trigonal Pt2Al3 (space group P-3m1, No. 164), Al(i) center / r2SCAN + transition-state theory with r2SCAN vibrations (remark: this method missed its lab check on diffusion in compounds) / log10(D_defect,c / cm² s⁻¹) at 300 °C: -8.3
amorphous In-Ga-Zn-O (In:Ga:Zn = 3:1:1), O atom (of a hydroxyl; neighbours Zn at 1.97 Å (which has 4 O), In at 2.20 Å (6 O); H at 0.988 Å; 0.99 Å from the defect) at interstitial H (charge +1; as a hydroxyl; nearest metals Zn at 2.4 Å, In at 2.6 Å, Ga at 2.7 Å, In at 3.1 Å and In at 3.1 Å) / r2SCAN ΔSCF (remark: a learned potential made the glass; without the cell's charged background, about 0.2 eV higher per unit of positive charge) / O 1s core-level shift (CLS) from the mean O binding energy in the pristine film: 0.62 eV
bare, unpassivated (110) NiAl, C atom (bonded to 3 H and C; one of 3 alike) of intact adsorbed tBuNH2, coverage 1.08 per nm² / r2SCAN on r2SCAN+rVV10 geometries / net Bader charge of the carbon atom in the ground state: -0.04 e / max–min spread in initial-state C 1s chemical shifts among like atoms: 0.30 eV
Si3H8 adsorbed on Ni-terminated δ-Ni2Si(100) (axes b < a < c) / optB88-vdW//rev-vdW-DF2 (remark: the same calculation in rev-vdW-DF2 missed its lab check; an adsorbate has partly split) / surface binding energy of the adsorbate, Eb (negative if bound): -3.22 eV / formation energy w.r.t. SiH4(g) + H2(g): -3.02 eV
the gas-phase ion-pair formation e⁻ + MoCl2I → MoCl2⁺ + I⁻ + e⁻ / B2GP-PLYP-D3(BJ)//ωB97X-D3(BJ) (remark: not checked against measurements) / minimum energy thermochemically required for the reaction at 0 K: 8.42 eV
amorphous InGaZnO4 with a low mass density of 5.53 g cm⁻³, O atom (bonded to 1 In, 1 Ga and 1 Zn; 3.10 Å from the defect) at an O vacancy (charge 0; the missing O was bonded to 2 In and 2 Ga; nearest metals Ga at 1.7 Å, In at 1.8 Å, In at 2.4 Å, Ga at 2.5 Å and In at 3.3 Å) / LAK on r2SCAN geometries (remark: such values missed their lab check; a learned potential made the glass) / ¹⁷O C_Q: -4.63 MHz
O loss from MoO2I* to give MoOI* and O* on the Si-terminated (10-11) facet of hexagonal-phase MoSi2 / harmonic transition-state theory on r2SCAN+rVV10//rev-vdW-DF2 (remark: the same calculation in rev-vdW-DF2 missed its lab check on barriers; no saddle, as the path falls straight to the products) / base-10 logarithm of the forward reaction rate constant in s⁻¹ at 200 °C: 2.6 / base-10 logarithm of the forward reaction rate constant in s⁻¹ at 300 °C: 4.3 / base-10 logarithm of the forward reaction rate constant in s⁻¹ at 400 °C: 5.6 / 300 °C reverse rate constant per site at unit coverages, log10(k/s⁻¹): 4.0
gaseous SiH3(NEt2), name: (diethylamino)silane / ωB97M-V//ωB97X-D3(BJ) / change in cation energy upon geometry optimization from the neutral structure: -0.45 eV
reaction Al(Cp)* → Al* + (Cp)* on Al-terminated θ-CuAl2(001) precovered with 10.9 Al per nm², 1.46 nm² cell / r2SCAN+rVV10//rev-vdW-DF2 (remark: the same calculation in rev-vdW-DF2 missed its lab check on clean surfaces' barriers; it binds differently on the clean surface; the clean surface's value is doubtful) / ΔEa,app (covered − clean), with gas-phase reference states: -0.55 eV
α-quartz SiO2 (space group P3221), P on Si's site next to interstitial O, charge 0, spin 1/2, about C2 symmetry, nucleus: Si with 4 O at 1.60 to 1.64 Å, 4.04 Å from the atom with the most spin, mean of 2 alike / PBEsol on HSE06 geometries / Voronoi atomic spin population ρ: 0.000 electrons
3C-SiC, Re(Si) center / r2SCAN with HSE06 band edges / E_ZPL (electron capture, initial charge +2): 1.75 eV / Franck-Condon shift dFC for capture of an electron by a center of charge +2: 0.32 eV / mean phonon energy Eph for capture of an electron by the +2 charge state: 96 meV / Huang–Rhys factor S (lower bound, electron capture, q = +2): 3.3 / classical barrier for nonradiative electron capture in the +2 charge state: 1.63 eV / emission FWHM at 300 K for electron capture in charge state +2: 0.42 eV
α-GeSe (space group Pnma, No. 62), P(Ge) center / HSE / shortest P–Se bond length, q = +1: 2.28 Å / displacement of P from the lattice site in charge state +1: 0.41 Å / shortest P–Se bond length, q = -1: 2.28 Å / displacement of P from the lattice site in charge state -1: 0.78 Å